crystal & symmetry & theory & computed band gap [eV] \\
\hline
YMgO & Cmce & r²SCAN & 0.00 \\
hexagonal CaCu$_3$Zn$_2$ & P6/mmm, No. 191 & r²SCAN & 0.00 \\